Calculated properties

Compound & System & Functional & Remark & Result \\
\hline
cubic LuS (100) deposited on mullite-type Bi2Al4O9 (010) & - & r2SCAN+rVV10 with HSE06 band edges & this method failed a lab check: a barrier's change between two metals on one substrate & Schottky barrier to the conduction band 1.12 eV; Schottky barrier to the valence band 2.74 eV \\
amorphous Hf0.5Mg0.5O0.91N0.39 on GaN & - & dielectric-dependent PBE0 & a learned potential made the glass & theoretical band gap of the dielectric 4.357 eV \\
λ-LaBO3 (101)/orthorhombic Si2N2O (110) interface & - & r2SCAN+rVV10 with HSE06 band edges & - & valence band offset of LaBO3 with respect to Si2N2O -1.62 eV; conduction band offset of LaBO3 with respect to Si2N2O -1.54 eV \\
hexagonal C (0001) on a β-BaO2H2 (001) substrate & - & r2SCAN+rVV10 & - & closest atomic contact across the interface 3.00 Å; interface dipole potential step ΔV -0.08 eV \\
amorphous Sc0.6Zr0.4O1.7 on GaN & - & r²SCAN & a learned potential made the glass & ρ (insulator) 4.376 g/cm^3; insulator's high-frequency relative permittivity ε∞ 4.329 \\
monolayer WS2 on Hf(10-10) & - & r2SCAN+rVV10 with HSE06 band edges & the sheet didn't stay whole; this method failed a lab check: a barrier's change between two contacts, against spectra & Schottky barrier to the conduction band 1.221 eV; Schottky barrier to the valence band 0.845 eV \\
Re (0001) on Y2SiO5 (001) & - & r2SCAN+rVV10 & - & interface distance d_int 1.51 Å \\
W_Ti at the C49-TiSi2(010)/Si0.5Ge0.5(001) interface & 1.62×10¹⁴/cm² & HSE06 & an idealized interface; the same calculation in r2SCAN failed its lab check & substitutional impurity energy on the Ti site in the second atomic layer of C49-TiSi2, relative to the main interface site 0.00 eV; ΔE(X_Ti, bulk C49-TiSi2), referenced to the main interface site 0.88 eV \\
cubic GaSb (110)/orthorhombic Sc2Se3 (001) interface & - & r2SCAN+rVV10 with HSE06 band edges & - & valence band offset of GaSb with respect to Sc2Se3 1.00 eV; conduction band offset of GaSb with respect to Sc2Se3 0.37 eV \\
orthorhombic Bi2S3 (100) on a tetragonal Ga2AsP (100) [zincblende (110)] substrate & - & r2SCAN+rVV10 & - & work of separation W_sep 0.49 J/m²; closest atomic contact across the interface 2.45 Å; interface dipole potential step ΔV -0.61 eV \\
P-6m2 WC(10-10) on R-3m GaGeTe(0001) & - & r2SCAN+rVV10 & - & closest atomic contact across the interface 3.21 Å; interface dipole potential step ΔV 0.65 eV \\
P4/mbm Hf3Si2(100) on I4/mmm Ba4As2O(001) & - & r2SCAN+rVV10 & - & closest atomic contact across the interface 2.81 Å; interface dipole potential step ΔV 1.30 eV \\